formula & space group & system & method & remark & result \\
\hline
monoclinic VPt$_2$Te$_6$ & C2/m & - & PBE+D3(BJ) & - & mean density of states in a window of roughly ±0.2 eV centred on E$_F$ 0.514 states/eV per atom; spin polarisation near the Fermi level 43.75 %; maximum site-projected spin moment 1.795 μ_B \\
cubic Be$_4$AgZn & F$\bar{4}$3m & - & DFT (PBEsol) & - & mean density of states in a window of roughly ±0.2 eV centred on E$_F$ 0.149 states/eV per atom \\
hexagonal NbMoS$_4$ & P$\bar{6}$m2 & - & DFT (PBE) & - & mean density of states in a window of roughly ±0.2 eV centred on E$_F$ 0.422 states/eV per atom \\
Au3Ga & Pm-3m & - & DFT (PBE) & - & mean density of states in a window of roughly ±0.2 eV centred on E$_F$ 0.391 states/eV per atom; mean magnitude of the group velocity on the Fermi surface 8.765 10⁵ m/s; isotropic shear modulus μ (Hill approximation) 13.20 GPa; VRH Young's modulus 38.24 GPa; elastic stiffness c11 131.7 GPa; elastic stiffness c12 117.6 GPa \\
orthorhombic RuPd$_2$Ni$_3$Si$_3$ & Amm2 & -1.5% biaxial strain in the (001) plane & revPBE & - & mean density of states in a window of roughly ±0.2 eV centred on E$_F$ 0.483 states/eV per atom; energy relative to the unstrained structure 4.560 meV atom⁻¹; average in-plane normal stress (+ tensile, − compressive) -3.883 GPa \\
tetragonal SbAlP$_2$ & P$\bar{4}$m2 & - & LDA (VWN) & - & mean density of states in a window of roughly ±0.2 eV centred on E$_F$ 0.353 states/eV per atom; mean magnitude of the group velocity on the Fermi surface 5.058 10⁵ m/s \\
rhombohedral CoAl & R$\bar{3}$m & - & DFT (PBEsol) & - & mean density of states in a window of roughly ±0.2 eV centred on E$_F$ 0.899 states/eV per atom; mean magnitude of the group velocity on the Fermi surface 3.480 10⁵ m/s; spin polarisation near the Fermi level -24.64 %; maximum site-projected spin moment 0.619 μ_B \\
TaAs & Fm-3m & - & DFT (PBEsol) & - & mean density of states in a window of roughly ±0.2 eV centred on E$_F$ 0.786 states/eV per atom; mean magnitude of the group velocity on the Fermi surface 6.031 10⁵ m/s; ΔE relative to I41md 586.2 meV atom⁻¹ \\
AuAg2Sn & P-6m2 & - & DFT (PBE) & doubtful & mean density of states in a window of roughly ±0.2 eV centred on E$_F$ 0.312 states/eV per atom; mean magnitude of the group velocity on the Fermi surface 11.06 10⁵ m/s \\
cubic WRu$_3$ & Pm$\bar{3}$m & - & r2SCAN meta-GGA & - & mean density of states in a window of roughly ±0.2 eV centred on E$_F$ 0.861 states/eV per atom; mean magnitude of the group velocity on the Fermi surface 5.079 10⁵ m/s; isotropic shear modulus μ (Hill approximation) 175.4 GPa; VRH Young's modulus 446.3 GPa; elastic stiffness c11 476.0 GPa; elastic stiffness c12 251.7 GPa \\
body-centered cubic Au & - & - & DFT (PBE) & - & mean density of states in a window of roughly ±0.2 eV centred on E$_F$ 0.294 states/eV per atom; mean magnitude of the group velocity on the Fermi surface 13.69 10⁵ m/s; elastic stiffness c11 134.1 GPa; elastic stiffness c12 143.8 GPa; elastic stiffness c44 55.90 GPa \\
Hf4TiCN4 & R3m & - & DFT (PBEsol) & - & mean density of states in a window of roughly ±0.2 eV centred on E$_F$ 0.306 states/eV per atom \\
NaCl-type ZnS & - & - & PBE+D3 & - & mean density of states in a window of roughly ±0.2 eV centred on E$_F$ 0.110 states/eV per atom; energy relative to the P63mc (form 1) phase 280.9 meV atom⁻¹ \\
tetragonal BaSnO$_2$S & P4/mmm & - & PBE+D3 & doubtful & mean density of states in a window of roughly ±0.2 eV centred on E$_F$ 0.095 states/eV per atom \\
SrMnSi2 & I4/mmm & - & DFT (PBE) & - & mean density of states in a window of roughly ±0.2 eV centred on E$_F$ 0.656 states/eV per atom; spin polarisation near the Fermi level -29.54 %; maximum site-projected spin moment 2.203 μ_B \\
CaF2-type NiSi$_2$ & - & - & r2SCAN meta-GGA & - & mean density of states in a window of roughly ±0.2 eV centred on E$_F$ 0.272 states/eV per atom; mean magnitude of the group velocity on the Fermi surface 6.678 10⁵ m/s; isotropic shear modulus μ (Hill approximation) 58.25 GPa; VRH Young's modulus 156.2 GPa; elastic stiffness c11 206.7 GPa; elastic stiffness c12 141.7 GPa \\
LiGaHf2O6 & P4/mmm & - & DFT (PBEsol) & - & mean density of states in a window of roughly ±0.2 eV centred on E$_F$ 0.580 states/eV per atom \\
orthorhombic NbW$_2$Si$_6$ & C222 & - & revTPSS & - & mean density of states in a window of roughly ±0.2 eV centred on E$_F$ 0.249 states/eV per atom \\
Pt2GeSi & Pmma & +1% biaxial strain in the (001) plane & DFT (PBE) & - & mean density of states in a window of roughly ±0.2 eV centred on E$_F$ 0.181 states/eV per atom \\
rock-salt HfN & - & at 5 GPa & revPBE & - & mean density of states in a window of roughly ±0.2 eV centred on E$_F$ 0.307 states/eV per atom; mean magnitude of the group velocity on the Fermi surface 10.80 10⁵ m/s \\
hexagonal HfTiN$_2$ & P$\bar{6}$m2 & - & r2SCAN+rVV10 & - & mean density of states in a window of roughly ±0.2 eV centred on E$_F$ 0.262 states/eV per atom \\
cubic PbSrFeBiO$_6$ & F$\bar{4}$3m & - & DFT (PBEsol) & not the ground state; doubtful & mean density of states in a window of roughly ±0.2 eV centred on E$_F$ 0.205 states/eV per atom; spin polarisation near the Fermi level -81.94 % \\
monoclinic HfZr$_4$N$_5$ & C2/m & +4.5% shear strain between [010] and [100] & DFT (PBE) & - & mean density of states in a window of roughly ±0.2 eV centred on E$_F$ 0.340 states/eV per atom; energy relative to the unstrained structure 14.99 meV atom⁻¹; shear stress 8.894 GPa \\
CrFeCu4Ge2 & R-3m & - & DFT (PBE) & - & mean density of states in a window of roughly ±0.2 eV centred on E$_F$ 0.610 states/eV per atom; spin polarisation near the Fermi level -32.80 %; maximum site-projected spin moment 3.348 μ_B \\
NiAs-type MoN & P63/mmc & - & r2SCAN meta-GGA & - & mean density of states in a window of roughly ±0.2 eV centred on E$_F$ 0.465 states/eV per atom; mean magnitude of the group velocity on the Fermi surface 7.144 10⁵ m/s \\
L12 ScIr3 & Pm-3m & - & vdW-DF-C09 & - & mean density of states in a window of roughly ±0.2 eV centred on E$_F$ 0.994 states/eV per atom; mean magnitude of the group velocity on the Fermi surface 4.248 10⁵ m/s \\
Ge2BiGaTe5 & P3m1 & - & rev-vdW-DF2 & doubtful: the cells may differ in a second way, such as a distortion that only some of them made, so their differences needn't come from the stated change & mean density of states in a window of roughly ±0.2 eV centred on E$_F$ 0.408 states/eV per atom \\
monoclinic IrPt & C2/m & at 8 GPa & DFT-LDA & - & mean density of states in a window of roughly ±0.2 eV centred on E$_F$ 1.249 states/eV per atom; mean magnitude of the group velocity on the Fermi surface 3.996 10⁵ m/s \\
cubic Laves phase CaPd$_2$ & - & - & DFT (PBEsol) & - & mean density of states in a window of roughly ±0.2 eV centred on E$_F$ 0.570 states/eV per atom \\
AlMoPt2 & Pmm2 & - & DFT-LDA & - & mean density of states in a window of roughly ±0.2 eV centred on E$_F$ 0.559 states/eV per atom; mean magnitude of the group velocity on the Fermi surface 3.610 10⁵ m/s \\
Mn6RuPtC2 & P4/mmm & on the lattice of Mn6RuPtN2 & DFT (PBEsol) & doubtful & mean density of states in a window of roughly ±0.2 eV centred on E$_F$ 0.735 states/eV per atom; spin polarisation near the Fermi level 11.17 %; maximum site-projected spin moment 2.963 μ_B \\
orthorhombic FePdB & Ima2 & on the lattice of FeCoB & DFT (PBEsol) & - & mean density of states in a window of roughly ±0.2 eV centred on E$_F$ 0.715 states/eV per atom; spin polarisation near the Fermi level -36.28 %; maximum site-projected spin moment 1.585 μ_B \\